## Br3 Cl3 Rb2 Te1 (space group Cm)
r2SCAN+D3(BJ)-ATM results
remark: doubtful: it includes the strain energy of another functional's geometry
Rb$_2$TeBr$_6$–Rb$_2$TeCl$_6$ mixing energy (I4/m endmembers as reference): 5.323 meV atom⁻¹